Simulation summary

compound  space group  functional  result
tetragonal Al1 Ga1 Te4 Zn1  I-4, tetragonal  r²SCAN+rVV10  ρ 5.28 g/cm³; energy above the convex hull of competing phases 1 meV per atom; cohesive energy Ec 3.14 eV per atom
WC-type ZrSe  P-6m2, hexagonal  r²SCAN+rVV10  ρ 7.09 g/cm³; energy above the convex hull of competing phases -154 meV per atom; cohesive energy Ec 5.93 eV per atom; density of states at the Fermi level 0.08 per eV per atom